orthorhombic Zn₂HgS₂Se (space group Imm2), (100) face, film 5.9 angstroms in thickness / PBEsol / surface energy γ 0.40 J m-2
hexagonal WSi2 (space group P6222), V substituting for W, 1 in 9 / SCAN / calculated HOMO-LUMO energy gap ΔE_HL 0.000 eV
cubic Al₃GaN₄ (aluminum gallium nitride) (space group P4̄3m) / PET-OMat-S (machine-learned potential) / VRH shear modulus G 119.5 GPa / Young's modulus E in the Hill approximation 295.2 GPa / ΔE_mix vs. F4̄3m GaN and F4̄3m AlN 0.399 meV/atom / ν_H 0.235 / Vickers hardness (empirical model) 18.04 GPa / isotropic aggregate V_P 9.376 km/s
rhombohedral La₂ScAlO₆ (lanthanum scandium aluminum oxide) (space group R3̄) / SevenNet-l3i5 (machine-learned potential) (remark: doubtful: the cell is unstable against strain in DFT) / bulk modulus K 167 GPa
tetragonal Ba₂FeTaO₆ (barium iron tantalum oxide) (space group P4/mmm) / BLYP / electronic density of states near the Fermi level (within about 0.4 eV) 0.202 states/eV per atom / spin polarisation in the vicinity of the Fermi level -45.18 % / largest local magnetic moment (spin contribution) 3.445 μB
cubic Te (space group Pm3̄m), (001) face, film 19.2 angstroms in thickness / r2SCAN (remark: doubtful: it includes the strain energy of another functional's geometry) / surface energy γ 0.17 J m-2
HfZrN2 (space group I41/amd) / PET-OMAD-S (machine-learned potential) / formation energy per atom -1.96 eV atom⁻¹
ZrTe2 (space group P-3m1), neutral Cu interstitial, 27-atom cell, Zr-rich / PET-OMAD-S (machine-learned potential) (remark: doubtful: it includes the strain energy of another functional's geometry) / ΔE_f 0.18 eV
orthorhombic In₂AlP₃ (indium aluminum phosphide) (space group Imm2), (010) face, film 12.2 angstroms in thickness / HSE06@PBE / calculated minimum vertical band gap 2.302 eV
orthorhombic Nb₂CN (space group Pmm2), point defect Hᵢ⁰, 32-atom simulation cell / r2SCAN / electronic density of states near the Fermi level (within about 0.4 eV) 0.455 states/eV per atom
hexagonal Ti₂PBr (space group P6̄m2), (112̄0) face, film 5.0 angstroms in thickness / PBE / mean nearest-neighbour distance 2.464 Å / slab thickness between the outermost nuclei 5.645 Å / min. internuclear distance 2.417 Å
trigonal Zn₄Mg₂S₃Se₃ (space group P3m1), point defect Al_Zn (site 2 of 4), substitution level 1/12 / r2SCAN / calculated max. energy gap near E_F 1.998 eV / calculated HOMO-LUMO energy gap ΔE_HL 0.000 eV